Simulation summary

Q: What does HSE12 give for rutile VO2 (P42/mnm)?
A: The net spin moment is 0.3 Bohr magnetons per atom.